Relaxed structures from a DFT study of Ru at the coincidence interface of Cu(111) with O-terminated α-Al2O3(0001)

They can include metastable forms and reference structures, such as a clean host or a free molecule. Learned potentials proposed many of the starting structures, and made any amorphous part.

A slab (Al32Cu89O60Ru, net moment 0.3 μB), relaxed in r2SCAN with the first 33 atoms held:
182
Lattice="8.8491 2.1896 0 -6.3208 6.5688 0 0 0 36.83" pbc="T T F"
Al 1.896 1.819 15.084
Al 6.302 2.927 15.069
Al -1.266 5.081 15.069
Al 3.181 6.208 15.069
Al -0.605 2.545 15.293
Al 3.775 3.622 15.293
Al -3.803 5.859 15.293
Al 0.632 6.928 15.314
O 2.903 0.744 16.211
O 0.462 1.484 16.211
O 2.323 3.228 16.211
O 4.885 2.6 16.274
O -0.275 4.017 16.274
O 6.787 4.305 16.273
O -2.702 4.812 16.273
O 4.131 5.099 16.273
O 3.607 7.599 16.274
O 7.2 1.836 16.356
O 1.787 5.976 16.356
O -0.77 6.404 16.356
Cu 5.689 5.469 17.374
Cu 0.541 5.309 17.663
Cu 2.08 7.659 17.663
Cu -0.724 7.817 17.663
Cu 7.022 3.241 17.867
Cu 3.093 5.428 17.867
Cu -1.898 5.547 17.867
Cu 0.682 1.07 17.967
Cu 3.152 1.141 17.967
Cu -0.692 3.242 17.968
Cu 1.855 3.245 17.967
Cu 4.423 3.349 17.968
Cu -4.363 5.435 17.968
O -3.735 4.316 6.508
O 4.148 5.719 7.128
O -0.13 6 7.248
O -0.786 3.372 7.271
O 0.675 1.38 7.35
O 3.118 3.189 7.37
O 1.284 5.568 7.413
O -4.47 6.932 7.357
O 0.824 8.277 7.447
O -1.952 2.455 7.481
O 4.545 2.61 7.471
O -2.951 5.081 7.491
Al 6.328 3.037 8.137
Al -1.272 4.922 8.248
Al 2.827 6.117 8.238
Al 2.046 1.94 8.292
Al 0.49 7.043 8.685
Al -0.566 2.432 8.816
Al -3.874 5.891 8.849
Al 3.879 3.591 8.96
O 0.989 2.909 9.517
O -2.223 6.16 9.513
O 2.163 7.232 9.508
O 5.417 4.006 9.584
O 2.778 4.837 9.556
O 4.499 6.568 9.644
O 5.853 1.597 9.669
O 3.261 2.117 9.692
O 7.696 3.217 9.65
O -1.608 3.738 9.664
O 0.093 5.465 9.653
O 1.495 0.49 9.773
Al -3.139 3.328 10.532
Al 1.253 4.403 10.528
Al -1.889 7.625 10.579
Al 2.51 8.734 10.557
Al 6.322 2.91 10.944
Al -1.233 5.104 10.944
Al 3.187 6.213 10.945
Al 1.891 1.798 11.014
O -2.186 2.271 11.833
O 4.815 2.453 11.842
O 2.251 3.376 11.803
O -0.086 4.032 11.836
O -2.764 4.653 11.818
O 4.327 5.121 11.806
O 1.668 5.742 11.808
O 1.155 8.399 11.837
O 0.366 1.36 11.85
O -0.918 6.633 11.856
O -3.247 7.305 11.861
O 3.487 7.731 11.851
Al -0.64 2.555 12.737
Al 3.795 3.646 12.732
Al -3.796 5.828 12.739
Al 0.637 6.923 12.738
Al 8.843 2.192 13.209
Al 1.269 4.367 13.194
Al 5.692 5.463 13.182
Al -1.899 7.655 13.216
O 3.371 2.294 14.022
O 0.75 2.865 14.023
O -1.606 3.583 14.046
O -4.197 4.47 14.042
O 2.824 4.699 14.036
O -4.758 6.869 14.025
O -1.065 1.185 14.052
O 5.17 3.974 14.05
O 0.236 5.565 14.07
O -2.396 6.143 14.057
O 2.011 7.26 14.078
O -0.345 7.956 14.079
Cu 0.633 6.925 19.71
Cu -1.93 2.522 19.895
Cu 5.696 2.529 19.899
Cu 8.22 2.513 19.904
Cu -3.122 4.721 19.895
Cu -0.619 4.752 19.903
Cu 1.867 4.751 19.907
Cu 4.42 4.778 19.895
Cu -1.867 6.946 19.904
Cu 3.142 6.928 19.899
Cu 0.617 2.537 19.977
Cu 3.159 2.565 19.977
Cu -4.407 6.921 19.974
Cu 6.944 1.795 21.94
Cu -0.614 6.196 21.948
Cu 1.885 6.206 21.946
Cu -0.65 1.795 21.986
Cu 1.896 1.814 22.013
Cu 4.428 1.814 21.991
Cu -1.889 3.987 21.96
Cu 0.63 4.005 21.993
Cu 3.156 4.026 21.989
Cu 5.673 4 21.96
Cu -5.69 6.189 21.981
Cu -3.137 6.188 21.981
Cu 4.431 6.203 21.961
Cu 0.629 1.081 24.039
Cu 3.163 1.072 24.042
Cu 1.902 3.276 24.045
Cu 6.934 3.266 24.034
Cu -1.89 5.444 24.021
Cu -4.429 5.461 24.028
Cu 0.633 5.462 24.033
Cu 3.16 5.469 24.043
Cu 5.681 5.451 24.035
Cu -0.636 7.649 24.044
Cu 1.882 7.655 24.021
Cu -0.64 3.258 24.05
Cu 4.424 3.274 24.05
Cu -1.934 2.535 26.133
Cu 0.655 2.548 26.096
Cu 3.174 2.506 26.084
Cu 5.695 2.558 26.141
Cu 8.224 2.564 26.069
Cu -3.198 4.721 26.068
Cu -0.639 4.719 26.094
Cu 1.896 4.725 26.1
Cu 4.425 4.704 26.144
Cu -4.429 6.912 26.099
Cu -1.9 6.878 26.089
Cu 0.627 6.92 26.092
Cu 3.129 6.936 26.088
Cu 4.491 1.714 28.118
Cu 7.056 1.836 28.111
Cu -0.618 1.903 28.108
Cu 3.112 3.878 28.128
Cu -1.98 4.071 28.114
Cu 4.311 6.169 28.122
Cu 1.926 1.775 28.17
Cu 0.58 4.01 28.17
Cu 1.894 6.138 28.164
Cu -5.696 6.237 28.168
Cu -3.205 6.153 28.165
Cu -0.591 6.204 28.165
Ru 5.664 3.997 28.592
Cu -0.735 0.873 30.216
Cu 3.768 2.401 30.236
Cu 1.354 2.951 30.216
Cu -1.1 3.411 30.204
Cu -3.5 4.301 30.209
Cu 3.348 4.914 30.226
Cu 0.652 5.459 30.203
Cu -1.885 6.194 30.211
Cu -4.404 6.918 30.209
Cu 2.549 7.27 30.213
Cu -0.189 8.01 30.23
Cu 5.771 3.983 30.948

A slab (Al32Cu90O60), relaxed in r2SCAN with the first 33 atoms held:
182
Lattice="8.8491 2.1896 0 -6.3208 6.5688 0 0 0 36.83" pbc="T T F"
Al 1.896 1.819 15.084
Al 6.302 2.927 15.069
Al -1.266 5.081 15.069
Al 3.181 6.208 15.069
Al -0.605 2.545 15.293
Al 3.775 3.622 15.293
Al -3.803 5.859 15.293
Al 0.632 6.928 15.314
O 2.903 0.744 16.211
O 0.462 1.484 16.211
O 2.323 3.228 16.211
O 4.885 2.6 16.274
O -0.275 4.017 16.274
O 6.787 4.305 16.273
O -2.702 4.812 16.273
O 4.131 5.099 16.273
O 3.607 7.599 16.274
O 7.2 1.836 16.356
O 1.787 5.976 16.356
O -0.77 6.404 16.356
Cu 5.689 5.469 17.374
Cu 0.541 5.309 17.663
Cu 2.08 7.659 17.663
Cu -0.724 7.817 17.663
Cu 7.022 3.241 17.867
Cu 3.093 5.428 17.867
Cu -1.898 5.547 17.867
Cu 0.682 1.07 17.967
Cu 3.152 1.141 17.967
Cu -0.692 3.242 17.968
Cu 1.855 3.245 17.967
Cu 4.423 3.349 17.968
Cu -4.363 5.435 17.968
O -3.718 4.334 6.498
O 4.138 5.764 7.091
O -0.111 5.979 7.245
O 0.677 1.385 7.349
O -0.789 3.369 7.272
O 3.117 3.211 7.376
O 1.3 5.551 7.427
O -4.463 6.942 7.357
O 0.825 8.274 7.449
O -1.96 2.46 7.487
O 4.543 2.614 7.468
O -2.943 5.09 7.489
Al 6.335 3.03 8.122
Al 2.84 6.123 8.248
Al 2.048 1.954 8.284
Al -1.262 4.922 8.252
Al 0.494 7.05 8.675
Al -0.567 2.43 8.819
Al -3.872 5.898 8.849
Al 3.883 3.585 8.969
O 0.989 2.91 9.516
O -2.222 6.159 9.515
O 2.163 7.228 9.519
O 5.421 4.006 9.583
O 2.784 4.835 9.562
O 4.498 6.565 9.631
O 5.855 1.594 9.674
O 3.26 2.112 9.69
O 7.698 3.22 9.66
O -1.606 3.739 9.665
O 0.093 5.467 9.655
O 1.492 0.487 9.776
Al -3.138 3.328 10.53
Al 1.254 4.404 10.527
Al -1.887 7.624 10.58
Al 2.509 8.733 10.559
Al 6.323 2.909 10.941
Al -1.232 5.105 10.945
Al 3.184 6.213 10.945
Al 1.89 1.796 11.012
O -2.187 2.271 11.835
O 4.815 2.453 11.843
O 2.251 3.375 11.804
O -0.086 4.031 11.837
O -2.766 4.653 11.816
O 4.327 5.122 11.806
O 1.668 5.741 11.812
O 1.156 8.4 11.842
O 0.368 1.359 11.855
O -0.919 6.632 11.86
O -3.247 7.306 11.862
O 3.488 7.73 11.853
Al -0.641 2.555 12.737
Al 3.795 3.647 12.731
Al -3.796 5.828 12.739
Al 0.637 6.923 12.738
Al 8.843 2.192 13.208
Al 1.269 4.367 13.193
Al 5.692 5.463 13.181
Al -1.899 7.656 13.216
O 3.371 2.294 14.024
O 0.75 2.866 14.025
O -1.606 3.583 14.047
O -4.197 4.47 14.043
O 2.824 4.699 14.038
O -4.758 6.869 14.027
O -1.065 1.185 14.055
O 5.17 3.974 14.052
O 0.236 5.565 14.072
O -2.396 6.144 14.059
O 2.011 7.26 14.08
O -0.345 7.955 14.082
Cu 0.631 6.927 19.707
Cu -1.929 2.523 19.894
Cu 5.696 2.53 19.898
Cu 8.22 2.515 19.905
Cu -3.122 4.721 19.895
Cu -0.621 4.753 19.902
Cu 1.865 4.753 19.904
Cu 4.419 4.78 19.892
Cu -1.869 6.946 19.905
Cu 3.141 6.93 19.9
Cu 0.618 2.539 19.978
Cu 3.158 2.566 19.975
Cu -4.408 6.921 19.978
Cu 6.941 1.795 21.938
Cu -0.618 6.194 21.947
Cu 1.878 6.209 21.941
Cu -0.647 1.797 21.986
Cu 1.895 1.813 22.018
Cu 4.423 1.81 21.984
Cu -1.888 3.988 21.963
Cu 0.63 4.008 21.993
Cu 3.15 4.025 21.981
Cu 5.672 4 21.954
Cu -5.693 6.19 21.988
Cu -3.14 6.183 21.987
Cu 4.427 6.203 21.957
Cu 3.159 1.066 24.046
Cu -0.63 3.266 24.048
Cu 4.413 3.272 24.026
Cu 6.941 3.268 24.022
Cu -1.894 5.445 24.039
Cu -4.431 5.453 24.038
Cu 0.622 5.469 24.041
Cu 3.141 5.474 24.02
Cu 5.68 5.455 24.026
Cu -0.642 7.645 24.031
Cu 1.877 7.656 24.03
Cu 0.628 1.079 24.052
Cu 1.894 3.275 24.051
Cu -1.899 2.549 26.093
Cu 0.644 2.526 26.12
Cu 3.163 2.507 26.085
Cu 5.692 2.555 26.076
Cu 8.216 2.552 26.097
Cu -3.186 4.708 26.106
Cu -0.64 4.721 26.125
Cu 1.867 4.725 26.1
Cu 4.384 4.73 26.069
Cu -4.428 6.889 26.104
Cu -1.895 6.893 26.103
Cu 0.615 6.935 26.111
Cu 3.123 6.92 26.092
Cu 4.522 1.799 28.115
Cu 3.095 3.898 28.108
Cu 5.622 4.086 28.101
Cu 1.946 1.709 28.172
Cu -0.654 1.842 28.165
Cu 6.984 1.894 28.167
Cu 0.595 3.928 28.189
Cu -1.953 4.036 28.184
Cu 1.842 6.147 28.164
Cu -5.709 6.178 28.179
Cu -3.137 6.161 28.166
Cu -0.59 6.183 28.188
Cu 4.298 6.174 28.156
Cu -0.508 0.58 30.219
Cu -1.002 3.192 30.231
Cu -3.451 3.853 30.243
Cu 0.813 5.181 30.231
Cu -1.806 5.744 30.227
Cu -4.321 6.638 30.219
Cu 2.842 6.913 30.216
Cu -0.014 7.546 30.243
Cu 3.801 1.839 30.33
Cu 1.446 2.714 30.255
Cu 5.891 3.448 30.327
Cu 3.444 4.454 30.343

A slab (Al32Cu89O60Ru, net moment 0.4 μB), relaxed in r2SCAN with the first 33 atoms held:
182
Lattice="8.8491 2.1896 0 -6.3208 6.5688 0 0 0 36.83" pbc="T T F"
Al 1.896 1.819 15.084
Al 6.302 2.927 15.069
Al -1.266 5.081 15.069
Al 3.181 6.208 15.069
Al -0.605 2.545 15.293
Al 3.775 3.622 15.293
Al -3.803 5.859 15.293
Al 0.632 6.928 15.314
O 2.903 0.744 16.211
O 0.462 1.484 16.211
O 2.323 3.228 16.211
O 4.885 2.6 16.274
O -0.275 4.017 16.274
O 6.787 4.305 16.273
O -2.702 4.812 16.273
O 4.131 5.099 16.273
O 3.607 7.599 16.274
O 7.2 1.836 16.356
O 1.787 5.976 16.356
O -0.77 6.404 16.356
Cu 5.689 5.469 17.374
Cu 0.541 5.309 17.663
Cu 2.08 7.659 17.663
Cu -0.724 7.817 17.663
Cu 7.022 3.241 17.867
Cu 3.093 5.428 17.867
Cu -1.898 5.547 17.867
Cu 0.682 1.07 17.967
Cu 3.152 1.141 17.967
Cu -0.692 3.242 17.968
Cu 1.855 3.245 17.967
Cu 4.423 3.349 17.968
Cu -4.363 5.435 17.968
O -3.735 4.313 6.509
O 4.148 5.716 7.13
O -0.131 6.001 7.248
O -0.787 3.372 7.271
O 0.675 1.38 7.351
O 3.118 3.188 7.37
O 1.283 5.567 7.412
O -4.47 6.932 7.357
O 0.824 8.277 7.447
O -1.952 2.454 7.48
O 4.545 2.61 7.471
O -2.952 5.079 7.491
Al 6.329 3.037 8.137
Al -1.273 4.922 8.248
Al 2.825 6.116 8.237
Al 2.046 1.939 8.292
Al 0.49 7.043 8.685
Al -0.566 2.432 8.816
Al -3.875 5.89 8.849
Al 3.879 3.592 8.959
O 0.989 2.909 9.517
O -2.223 6.16 9.513
O 2.163 7.232 9.507
O 5.417 4.006 9.584
O 2.778 4.837 9.556
O 4.5 6.568 9.646
O 5.853 1.597 9.669
O 3.261 2.117 9.691
O 7.696 3.217 9.65
O -1.607 3.738 9.664
O 0.093 5.466 9.653
O 1.495 0.49 9.773
Al -3.138 3.328 10.532
Al 1.253 4.403 10.528
Al -1.889 7.625 10.579
Al 2.51 8.734 10.557
Al 6.322 2.91 10.944
Al -1.233 5.104 10.944
Al 3.187 6.213 10.945
Al 1.891 1.798 11.014
O -2.186 2.271 11.833
O 4.815 2.453 11.842
O 2.251 3.376 11.803
O -0.086 4.032 11.836
O -2.764 4.653 11.818
O 4.327 5.121 11.806
O 1.669 5.742 11.808
O 1.155 8.399 11.836
O 0.366 1.36 11.85
O -0.918 6.633 11.856
O -3.247 7.305 11.861
O 3.487 7.732 11.85
Al -0.64 2.555 12.737
Al 3.795 3.646 12.732
Al -3.796 5.828 12.739
Al 0.637 6.923 12.738
Al 8.843 2.192 13.208
Al 1.269 4.367 13.194
Al 5.692 5.463 13.182
Al -1.899 7.655 13.216
O 3.371 2.294 14.022
O 0.75 2.865 14.023
O -1.605 3.583 14.046
O -4.197 4.47 14.042
O 2.825 4.699 14.036
O -4.758 6.869 14.025
O -1.065 1.185 14.052
O 5.17 3.974 14.05
O 0.236 5.565 14.07
O -2.396 6.143 14.057
O 2.011 7.26 14.078
O -0.344 7.956 14.079
Cu 0.633 6.928 19.708
Cu -1.93 2.523 19.893
Cu 5.696 2.53 19.901
Cu 8.219 2.516 19.906
Cu -3.121 4.722 19.893
Cu -0.619 4.755 19.899
Cu 1.868 4.753 19.907
Cu 4.42 4.78 19.894
Cu -1.866 6.947 19.903
Cu 3.142 6.932 19.9
Cu 0.619 2.54 19.978
Cu 3.158 2.566 19.978
Cu -4.408 6.922 19.978
Cu 6.944 1.799 21.947
Cu -0.61 6.201 21.944
Cu 1.886 6.214 21.946
Cu -0.65 1.8 21.987
Cu 1.893 1.817 22.021
Cu 4.425 1.81 21.989
Cu -1.886 3.993 21.954
Cu 0.633 4.012 21.99
Cu 3.155 4.028 21.985
Cu 5.674 4.002 21.957
Cu -5.696 6.198 21.99
Cu -3.137 6.189 21.981
Cu 4.431 6.211 21.956
Cu 3.154 1.074 24.049
Cu -0.631 3.274 24.038
Cu 4.421 3.266 24.031
Cu 6.94 3.269 24.038
Cu -4.433 5.472 24.025
Cu -1.885 5.457 24.019
Cu 0.644 5.473 24.035
Cu 3.163 5.475 24.022
Cu 5.693 5.461 24.021
Cu -0.634 7.643 24.044
Cu 1.883 7.665 24.046
Cu 0.613 1.092 24.061
Cu 1.896 3.279 24.053
Cu -1.872 2.547 26.105
Cu 3.167 2.531 26.096
Cu 5.696 2.523 26.101
Cu 0.631 2.561 26.13
Cu 8.204 2.562 26.147
Cu -3.19 4.742 26.058
Cu 1.919 4.729 26.103
Cu 4.44 4.705 26.068
Cu -0.625 4.753 26.077
Cu -4.456 6.931 26.099
Cu -1.921 6.907 26.107
Cu 0.626 6.921 26.129
Cu 3.143 6.915 26.081
Cu 5.768 3.985 28.13
Cu -1.947 4.093 28.068
Cu 4.396 6.083 28.097
Cu 1.933 1.84 28.17
Cu 4.441 1.801 28.155
Cu 6.98 1.804 28.217
Cu 3.212 3.941 28.182
Cu 0.62 4.092 28.151
Cu -5.713 6.1 28.154
Cu -3.285 6.186 28.159
Cu -0.711 6.241 28.18
Cu 1.874 6.152 28.175
Ru -0.558 1.864 28.387
Cu 1.397 0.518 30.175
Cu 3.273 2.339 30.232
Cu 1.963 7.439 30.239
Cu -0.643 7.9 30.237
Cu 0.846 2.984 30.263
Cu -1.698 3.494 30.299
Cu 4.947 4.226 30.308
Cu -4.319 4.638 30.303
Cu 2.616 4.973 30.265
Cu 0.203 5.468 30.252
Cu -2.264 6.065 30.273
Cu 7.273 3.177 30.392

A slab (Al32Cu89O60Ru, net moment 0.4 μB), relaxed in r2SCAN with the first 33 atoms held:
182
Lattice="8.8491 2.1896 0 -6.3208 6.5688 0 0 0 36.83" pbc="T T F"
Al 1.896 1.819 15.084
Al 6.302 2.927 15.069
Al -1.266 5.081 15.069
Al 3.181 6.208 15.069
Al -0.605 2.545 15.293
Al 3.775 3.622 15.293
Al -3.803 5.859 15.293
Al 0.632 6.928 15.314
O 2.903 0.744 16.211
O 0.462 1.484 16.211
O 2.323 3.228 16.211
O 4.885 2.6 16.274
O -0.275 4.017 16.274
O 6.787 4.305 16.273
O -2.702 4.812 16.273
O 4.131 5.099 16.273
O 3.607 7.599 16.274
O 7.2 1.836 16.356
O 1.787 5.976 16.356
O -0.77 6.404 16.356
Cu 5.689 5.469 17.374
Cu 0.541 5.309 17.663
Cu 2.08 7.659 17.663
Cu -0.724 7.817 17.663
Cu 7.022 3.241 17.867
Cu 3.093 5.428 17.867
Cu -1.898 5.547 17.867
Cu 0.682 1.07 17.967
Cu 3.152 1.141 17.967
Cu -0.692 3.242 17.968
Cu 1.855 3.245 17.967
Cu 4.423 3.349 17.968
Cu -4.363 5.435 17.968
O -3.735 4.315 6.509
O 4.148 5.717 7.13
O -0.131 6 7.248
O -0.786 3.372 7.271
O 0.675 1.38 7.35
O 3.118 3.188 7.37
O 1.283 5.568 7.412
O -4.47 6.932 7.357
O 0.824 8.277 7.447
O -1.952 2.454 7.48
O 4.545 2.61 7.471
O -2.952 5.08 7.491
Al 6.328 3.037 8.137
Al -1.273 4.922 8.248
Al 2.825 6.116 8.237
Al 2.046 1.939 8.292
Al 0.49 7.043 8.685
Al -0.565 2.432 8.816
Al -3.875 5.89 8.849
Al 3.879 3.591 8.959
O 0.989 2.909 9.517
O -2.223 6.16 9.513
O 2.163 7.232 9.508
O 5.417 4.006 9.584
O 2.778 4.837 9.556
O 4.5 6.568 9.645
O 5.853 1.597 9.669
O 3.261 2.117 9.691
O 7.696 3.217 9.65
O -1.608 3.738 9.664
O 0.093 5.465 9.653
O 1.495 0.49 9.773
Al -3.138 3.328 10.532
Al 1.253 4.403 10.528
Al -1.889 7.625 10.579
Al 2.51 8.734 10.557
Al 6.322 2.91 10.944
Al -1.233 5.104 10.944
Al 3.187 6.213 10.945
Al 1.891 1.798 11.014
O -2.186 2.271 11.833
O 4.815 2.453 11.842
O 2.251 3.376 11.803
O -0.086 4.032 11.836
O -2.764 4.653 11.818
O 4.327 5.121 11.806
O 1.669 5.742 11.808
O 1.155 8.399 11.837
O 0.366 1.36 11.85
O -0.918 6.633 11.856
O -3.247 7.305 11.861
O 3.487 7.731 11.851
Al -0.64 2.555 12.737
Al 3.795 3.646 12.732
Al -3.796 5.828 12.739
Al 0.637 6.923 12.738
Al 8.843 2.192 13.208
Al 1.269 4.367 13.194
Al 5.692 5.463 13.182
Al -1.899 7.655 13.216
O 3.371 2.294 14.022
O 0.75 2.865 14.023
O -1.606 3.583 14.046
O -4.197 4.47 14.042
O 2.825 4.699 14.036
O -4.758 6.869 14.025
O -1.065 1.185 14.052
O 5.17 3.974 14.05
O 0.236 5.565 14.07
O -2.396 6.143 14.057
O 2.011 7.26 14.078
O -0.344 7.956 14.079
Cu 0.632 6.928 19.709
Cu -1.929 2.524 19.893
Cu 5.696 2.529 19.901
Cu 8.218 2.514 19.906
Cu -3.123 4.722 19.893
Cu -0.619 4.754 19.9
Cu 1.867 4.755 19.906
Cu 4.42 4.778 19.894
Cu -1.867 6.945 19.906
Cu 3.141 6.931 19.9
Cu 0.618 2.539 19.977
Cu 3.159 2.566 19.977
Cu -4.408 6.92 19.977
Cu 6.94 1.795 21.948
Cu -0.611 6.195 21.95
Cu 1.883 6.214 21.949
Cu -0.65 1.799 21.984
Cu 1.895 1.815 22.017
Cu 4.427 1.81 21.99
Cu -1.889 3.995 21.954
Cu 0.634 4.011 21.99
Cu 3.154 4.027 21.984
Cu 5.676 4.003 21.954
Cu -5.696 6.193 21.989
Cu -3.139 6.187 21.985
Cu 4.427 6.205 21.954
Cu 0.619 1.086 24.05
Cu 3.158 1.072 24.05
Cu -0.632 3.275 24.029
Cu 1.9 3.278 24.05
Cu 4.421 3.266 24.03
Cu 6.939 3.265 24.03
Cu -4.434 5.463 24.029
Cu -1.89 5.457 24.03
Cu 0.642 5.466 24.049
Cu 3.154 5.472 24.03
Cu 5.684 5.461 24.01
Cu -0.639 7.636 24.049
Cu 1.88 7.661 24.048
Cu 3.17 2.522 26.096
Cu 5.699 2.522 26.102
Cu -1.892 2.558 26.067
Cu 0.631 2.559 26.096
Cu 8.209 2.561 26.123
Cu -3.189 4.729 26.066
Cu -0.632 4.749 26.103
Cu 1.909 4.718 26.124
Cu 4.429 4.709 26.066
Cu -4.451 6.911 26.096
Cu -1.919 6.904 26.125
Cu 0.626 6.918 26.138
Cu 3.131 6.913 26.1
Cu 5.772 4.003 28.11
Cu -1.957 4.077 28.11
Cu 4.37 6.104 28.107
Ru 1.889 1.807 28.234
Cu 4.478 1.798 28.186
Cu 7.01 1.818 28.201
Cu -0.633 1.907 28.175
Cu 3.235 3.937 28.172
Cu 0.601 4.049 28.187
Cu -5.733 6.141 28.185
Cu -3.258 6.144 28.176
Cu 1.865 6.125 28.201
Cu -0.677 6.236 28.201
Cu 3.312 2.318 30.267
Cu 0.748 2.775 30.269
Cu 7.579 3.182 30.268
Cu 2.795 4.961 30.263
Cu 0.317 5.414 30.254
Cu -2.133 6.024 30.262
Cu -4.685 6.886 30.265
Cu 2.097 7.384 30.254
Cu -0.507 7.944 30.259
Cu -1.665 3.48 30.357
Cu 5.145 4.045 30.369
Cu -4.082 4.436 30.357

A slab (Al32Cu89O60Ru, net moment 0.1 μB), relaxed in r2SCAN with the first 33 atoms held:
182
Lattice="8.8491 2.1896 0 -6.3208 6.5688 0 0 0 36.83" pbc="T T F"
Al 1.896 1.819 15.084
Al 6.302 2.927 15.069
Al -1.266 5.081 15.069
Al 3.181 6.208 15.069
Al -0.605 2.545 15.293
Al 3.775 3.622 15.293
Al -3.803 5.859 15.293
Al 0.632 6.928 15.314
O 2.903 0.744 16.211
O 0.462 1.484 16.211
O 2.323 3.228 16.211
O 4.885 2.6 16.274
O -0.275 4.017 16.274
O 6.787 4.305 16.273
O -2.702 4.812 16.273
O 4.131 5.099 16.273
O 3.607 7.599 16.274
O 7.2 1.836 16.356
O 1.787 5.976 16.356
O -0.77 6.404 16.356
Cu 5.689 5.469 17.374
Cu 0.541 5.309 17.663
Cu 2.08 7.659 17.663
Cu -0.724 7.817 17.663
Cu 7.022 3.241 17.867
Cu 3.093 5.428 17.867
Cu -1.898 5.547 17.867
Cu 0.682 1.07 17.967
Cu 3.152 1.141 17.967
Cu -0.692 3.242 17.968
Cu 1.855 3.245 17.967
Cu 4.423 3.349 17.968
Cu -4.363 5.435 17.968
O -3.736 4.314 6.509
O 4.147 5.716 7.13
O -0.132 6.001 7.248
O -0.786 3.373 7.271
O 0.675 1.38 7.35
O 3.117 3.188 7.37
O 1.282 5.568 7.411
O -4.47 6.931 7.357
O 0.824 8.277 7.447
O -1.952 2.455 7.48
O 4.545 2.61 7.471
O -2.952 5.08 7.491
Al 6.328 3.038 8.137
Al -1.273 4.922 8.248
Al 2.824 6.116 8.236
Al 2.046 1.939 8.292
Al 0.489 7.043 8.685
Al -0.565 2.432 8.816
Al -3.875 5.89 8.849
Al 3.879 3.592 8.959
O 0.989 2.909 9.517
O -2.223 6.16 9.512
O 2.163 7.232 9.507
O 5.417 4.006 9.584
O 2.778 4.837 9.555
O 4.5 6.568 9.646
O 5.853 1.597 9.669
O 3.261 2.117 9.692
O 7.696 3.217 9.65
O -1.608 3.738 9.664
O 0.093 5.465 9.653
O 1.495 0.49 9.773
Al -3.138 3.328 10.532
Al 1.253 4.403 10.528
Al -1.889 7.625 10.579
Al 2.51 8.734 10.557
Al 6.321 2.91 10.944
Al -1.233 5.104 10.944
Al 3.187 6.213 10.944
Al 1.891 1.798 11.013
O -2.186 2.271 11.833
O 4.815 2.453 11.842
O 2.251 3.376 11.803
O -0.086 4.032 11.836
O -2.764 4.653 11.818
O 4.327 5.121 11.806
O 1.669 5.742 11.808
O 1.155 8.399 11.837
O 0.366 1.36 11.85
O -0.918 6.633 11.856
O -3.247 7.305 11.861
O 3.487 7.732 11.851
Al -0.64 2.555 12.737
Al 3.795 3.646 12.732
Al -3.796 5.828 12.739
Al 0.637 6.923 12.738
Al 8.843 2.192 13.208
Al 1.269 4.367 13.194
Al 5.692 5.463 13.183
Al -1.899 7.655 13.216
O 3.371 2.294 14.022
O 0.75 2.865 14.023
O -1.605 3.583 14.046
O -4.197 4.47 14.042
O 2.825 4.699 14.036
O -4.758 6.869 14.025
O -1.065 1.185 14.052
O 5.17 3.974 14.05
O 0.236 5.565 14.07
O -2.396 6.143 14.057
O 2.011 7.26 14.078
O -0.345 7.956 14.079
Cu 0.633 6.928 19.707
Cu -1.928 2.523 19.897
Cu 5.697 2.531 19.898
Cu 8.22 2.517 19.904
Cu -3.121 4.722 19.895
Cu -0.62 4.753 19.901
Cu 1.866 4.753 19.904
Cu 4.421 4.78 19.896
Cu -1.868 6.947 19.903
Cu 3.142 6.931 19.9
Cu 0.619 2.539 19.979
Cu 3.159 2.568 19.976
Cu -4.407 6.923 19.979
Cu 6.947 1.797 21.939
Cu -0.616 6.198 21.942
Cu 1.883 6.211 21.941
Cu -0.644 1.799 21.99
Cu 1.897 1.82 22.021
Cu 4.426 1.815 21.985
Cu -1.889 3.991 21.963
Cu 0.63 4.01 21.993
Cu 3.151 4.029 21.986
Cu 5.675 4.001 21.96
Cu -5.69 6.195 21.988
Cu -3.138 6.19 21.986
Cu 4.431 6.209 21.959
Cu -0.636 3.267 24.046
Cu 4.411 3.274 24.034
Cu 6.946 3.263 24.028
Cu -4.423 5.462 24.039
Cu -1.892 5.451 24.028
Cu 0.627 5.476 24.033
Cu 3.151 5.479 24.027
Cu 5.681 5.453 24.028
Cu -0.634 7.65 24.027
Cu 1.891 7.657 24.03
Cu 0.636 1.084 24.057
Cu 3.165 1.078 24.05
Cu 1.891 3.286 24.055
Cu -1.913 2.531 26.098
Cu 0.632 2.536 26.117
Cu 3.137 2.531 26.099
Cu 5.676 2.555 26.083
Cu 8.234 2.552 26.105
Cu -3.167 4.701 26.096
Cu -0.631 4.733 26.101
Cu 4.385 4.729 26.094
Cu 1.875 4.753 26.107
Cu -4.409 6.895 26.115
Cu -1.884 6.9 26.09
Cu 0.64 6.948 26.099
Cu 3.156 6.925 26.103
Cu 4.41 1.787 28.098
Cu 6.939 1.927 28.138
Cu -1.871 4.017 28.15
Cu 1.879 1.7 28.181
Cu -0.683 1.835 28.169
Cu 3.061 3.941 28.155
Cu 0.639 3.969 28.163
Cu 5.576 4.049 28.157
Cu -3.076 6.117 28.156
Cu -5.672 6.177 28.194
Cu -0.532 6.233 28.163
Cu 1.901 6.238 28.192
Cu 4.382 6.172 28.188
Ru -0.63 3.324 30.224
Cu 3.169 6.966 30.229
Cu 0.038 0.786 30.262
Cu 1.962 2.769 30.292
Cu 6.469 3.553 30.287
Cu -3.146 4.076 30.25
Cu 3.996 4.464 30.255
Cu 1.241 5.14 30.259
Cu -1.431 5.859 30.31
Cu -3.879 6.774 30.27
Cu 0.576 7.522 30.271
Cu 4.451 1.901 30.421
